Computed values

DFT (PBEsol) predicts that NiPt2Ti3Si3 (space group Cc) has a volume of 15.8 Å^3/atom.